Computed values

| crystal | symmetry | case | method | result |
|---|---|---|---|---|
| HfZrMo4O16 | C2, No. 5 | at a pressure of 5 GPa | DFT (r2SCAN) | lattice constant a 11.51 Å; lattice constant b 7.602 Å; lattice constant c 7.344 Å; density 5.558 g/cm³; mean distance to the nearest neighbour 1.822 Å; shortest distance from Hf to its first shell of neighbours 2.089 Å |
| In4Al2Sb3As3 | P-4m2, No. 115 | biaxial ε_∥ = +2.4%, (001) plane | DFT (r2SCAN) | lattice constant a 4.485 Å; lattice constant c 18.14 Å; density 5.019 g/cm³; mean distance to the nearest neighbour 2.667 Å; shortest distance from Sb to its first shell of neighbours 2.683 Å; longest distance from Sb to its first shell of neighbours 2.812 Å |
| NbV5 | P-3m1, No. 164 | -1% strain applied along the [0001] axis | DFT (r2SCAN) | lattice constant a 4.325 Å; lattice constant c 5.214 Å; density 6.833 g/cm³; mean distance to the nearest neighbour 2.534 Å; shortest distance from Nb to its first shell of neighbours 2.607 Å; longest distance from Nb to its first shell of neighbours 2.658 Å |
| Zr6GaAl | P-6m2, No. 187 | - | DFT (r2SCAN) | lattice constant a 6.173 Å; lattice constant c 5.054 Å; density 6.411 g/cm³; mean distance to the nearest neighbour 3.004 Å |